| crystal | symmetry | case | measured | theory | remark | result |
|---|---|---|---|---|---|---|
| strontium titanate | No. 160 | +2.25% biaxial strain in (11-20), no Poisson relaxation | unstrained SrTiO3 (cubic perovskite): smallest direct gap 3.75 eV (298 K, Gamma-Gamma) | DFT-PBEsol | doubtful: the cells may differ in a second way, such as a distortion that only some of them made, so their differences needn't come from the stated change | computed direct band gap 2.914 eV |
| GaInAl2O6 | No. 187 | pressure: 6 GPa | - | mBJ | - | electron effective mass 0.42 m_0 |
| MnMg4O5 | No. 166 | - | - | PBEsol+U | - | electron effective mass 0.34 m_0 |
| Pb4C3Ge | No. 215 | - | - | MACE-MPA-0 (machine-learned potential) | - | enthalpy of formation 1.19 eV per atom |